DFT results

We ran PBEsol+U on SrV3B4O12 in #1 (remark: signs depend on the cell's orientation) and found that its e31 coefficient is 0.08 C m⁻², its e32 coefficient is -0.18 C m⁻², its e33 coefficient is -0.46 C m⁻², its e34 coefficient is 0.33 C m⁻², its e35 coefficient is -0.28 C m⁻² and its e36 coefficient is -0.18 C m⁻².